r2SCAN + Landauer transport run on the fcc Rh(111) / MnP-type PtSi(010) junction, listed from the bottom up, matched at 16:3 surface cells, strained by up to 2.2%, each crystal's close-packed rows turned from the last one's by 8° (remark: this method missed its lab check on sharp joins of pure metals; an idealized interface; it has moments that may be an artifact) finished: ASR (area-specific resistance) = 1.75 fΩ m², R̄ (incident from bottom Rh) = 85.7 %, mean electron reflection probability for incidence from the upper PtSi = 24.8 %, areal Landauer conductance = 0.3153 ×10¹⁵ S/m²
HSE06 run on monoclinic (P21/c) ZrO2 with Ge on 9.38% of the cation sites, stress-free, one quasi-random Zr29Ge3O64 cell (remark: not checked against measurements) finished: theoretical band gap (counting any defect levels) = 5.4 eV
HSE06 ΔSCF on r2SCAN+rVV10 geometries run on amorphous SiO2 with 4.1 OH per nm², O atom (in C4H11O2Si; bonded to H and Si; accepting an H bond from O, donating an H bond to O) of the adsorbed product of the step O-Si(nPr)(OMe)2* + H2O → O-Si(nPr)(OH)(OMe)* + MeOH (earlier: Si(nPr)(OMe)3 binds at O-H and loses OMe as MeOH), coverage 0.69 per nm² (remark: its lab check passed, but had no case like this; one small patch, and a learned potential made the glass; the surface is metastable, as it has a lower form; the product may have lower forms) finished: O 1s binding energy (referenced to the vacuum level of the adsorbate-free surface, calibrated to one measured line) = 538.06 eV, O 1s relative binding energy (substrate line set to zero) = -0.11 eV
r2SCAN on HSE06 geometries run on 4H-SiC [P63mc], As on Si's site next to a vacancy of C, 4H polytype, charge +2, spin 1/2, on the hexagonal site of C and the hexagonal site of Si, about C3v symmetry, nucleus: Si with 4 C at 1.88 to 1.91 Å, 6.16 Å from the atom with the most spin, mean of 3 alike finished: site spin magnetisation (Voronoi-cell integration) = 0.008 electrons
LAK on r2SCAN geometries run on reduced-density amorphous InGaZnO₄ (ρ = 5.53 g cm⁻³), O atom (bonded to 1 In, 1 Ga and 2 Zn; 3.32 Å from the defect) at interstitial H (charge +1; as a hydroxyl; nearest metals Ga at 2.4 Å, Ga at 2.5 Å, In at 2.7 Å, Ga at 2.8 Å and In at 3.5 Å) (remark: such values missed their lab check; a learned potential made the glass) finished: ¹⁷O C_Q = -3.01 MHz
B2GP-PLYP-D3(BJ)//ωB97X-D3(BJ) run on F⁻ production by DEA to gas-phase SiFBr₂ with SiBr₂ as the neutral fragment (remark: not checked against measurements) finished: thermochemical threshold Eth(0 K) = 1.29 eV
PBE0-D3(BJ)//ωB97X-D3(BJ) run on gaseous HfF(NH3)⁻, triplet, anion of: amminefluorohafnium (remark: the singlet is spin-contaminated, so the true gap is probably about twice this; a ground state's spin is unsure; more diffuse functions might bind the anion more) finished: relative electronic energy of the singlet (triplet = 0) = 0.03 eV
RPBE run on isolated N adatom on Cu(111) (remark: the same calculation in r2SCAN+rVV10 missed its lab check on barriers) finished: lowest hopping diffusion barrier = 0.280 eV